r2SCAN predicts that Mn at the (11-23)[1-100] symmetric tilt grain boundary of hcp Ru (substitutional at the most open Ru site, one solute per 0.83 nm²) (remark: this method missed its lab check) has an energy change on moving the solute from a substitutional site in bulk Ru to the segregation site of -0.63 eV.